{"formula": "bare Rh(111)", "case": "ordered monolayer of the amine C12H27N (R-NH2 → RNH2*, R = dodecyl)", "xc": "r2SCAN+rVV10 on rev-vdW-DF2 geometries", "remark": "not checked against measurements; a small difference, which magnifies errors", "reaction energy ΔEr per molecule inserted into the monolayer (from 4.02 to 4.60 molecules/nm², negative if downhill) [eV]": -0.9, "reaction energy ΔEr per molecule inserted into the monolayer (from 4.60 to 5.36 molecules/nm², negative if downhill) [eV]": -1.3}
{"formula": "clean iridium (111) surface", "case": "ordered monolayer of the thiol C12H10S (R-SH → RS* + ½ H2, R = biphenyl-4-yl)", "xc": "rev-vdW-DF2", "remark": "not checked against measurements; a thicker slab probably binds a little more strongly; a small difference, which magnifies errors", "reaction energy ΔEr per molecule inserted into the monolayer (from 3.93 to 4.49 molecules/nm², negative if downhill) [eV]": -0.6, "reaction energy ΔEr per molecule inserted into the monolayer (from 4.49 to 5.24 molecules/nm², negative if downhill) [eV]": -0.8}
{"formula": "bare β-Ga2O3(010)", "case": "ordered monolayer of the carboxylic acid C5H10O2 (R-COOH → RCOO* + H*, R = butyl, H* on a surface anion)", "xc": "rev-vdW-DF2", "remark": "not checked against measurements; the uncoated surface has a lower, rebuilt form; a small difference, which magnifies errors", "reaction energy ΔEr per molecule inserted into the monolayer (from 1.46 to 2.91 molecules/nm², negative if downhill) [eV]": -2.3, "reaction energy ΔEr per molecule inserted into the monolayer (from 2.91 to 4.37 molecules/nm², negative if downhill) [eV]": -2.1}
{"formula": "bare rutile TiO2(110)", "case": "ordered monolayer of the phosphonic acid C12H11O3P (R-PO(OH)2 → RPO3H* + H*, R = biphenyl-4-yl, H* on a surface anion)", "xc": "BEEF-vdW on rev-vdW-DF2 geometries", "remark": "not checked against measurements; sensitive to the slab's thickness; a small difference, which magnifies errors; at one density or more, not every molecule is bonded to the surface; at one density or more, protons moved, so the layer isn't quite the equation's product", "reaction energy ΔEr per molecule inserted into the monolayer (from 3.49 to 5.23 molecules/nm², negative if downhill) [eV]": 0.7}
{"formula": "adsorbate-free MgO(100)", "case": "ordered monolayer of the sulfonic acid C12H26O3S (R-SO3H → RSO3* + H*, R = dodecyl, H* on a surface anion)", "xc": "BEEF-vdW on rev-vdW-DF2 geometries", "remark": "not checked against measurements; a small difference, which magnifies errors", "reaction energy ΔEr per molecule inserted into the monolayer (from 3.25 to 3.79 molecules/nm², negative if downhill) [eV]": 0.4, "reaction energy ΔEr per molecule inserted into the monolayer (from 3.79 to 4.55 molecules/nm², negative if downhill) [eV]": -3.5}
{"formula": "bare (001) surface of the monoclinic polymorph of ZrO₂", "case": "ordered monolayer of the amine C8H19N (R-NH2 → RNH2*, R = octyl)", "xc": "rev-vdW-DF2", "remark": "not checked against measurements; the surface may rebuild to a lower form; a small difference, which magnifies errors; at one density or more, includes a rearrangement of the surface", "reaction energy ΔEr per molecule inserted into the monolayer (from 2.48 to 3.73 molecules/nm², negative if downhill) [eV]": -1.8}
{"formula": "Al₂O₃(11̄02) (α phase, clean surface)", "case": "ordered monolayer of the alcohol C10H5F17O (R-OH → RO* + H*, R = 1H,1H,2H,2H-perfluorodecyl, H* on a surface anion)", "xc": "r2SCAN+rVV10 on rev-vdW-DF2 geometries", "remark": "not checked against measurements; a small difference, which magnifies errors", "reaction energy ΔEr per molecule inserted into the monolayer (from 2.05 to 2.74 molecules/nm², negative if downhill) [eV]": -1.6, "reaction energy ΔEr per molecule inserted into the monolayer (from 2.74 to 3.08 molecules/nm², negative if downhill) [eV]": -3.2}
{"formula": "hydroxylated rutile SnO2(110), with 4.7 terminal OH and 4.7 bridging OH per nm²", "case": "ordered monolayer of the aminosilane C16H37NSi (O-H* + R-SiMe2(NMe2) → O-SiMe2R* + HNMe2, R = dodecyl)", "xc": "rev-vdW-DF2", "remark": "not checked against measurements; sensitive to the slab's thickness; a small difference, which magnifies errors", "reaction energy ΔEr per molecule inserted into the monolayer (from 2.33 to 3.11 molecules/nm², negative if downhill) [eV]": 0.1}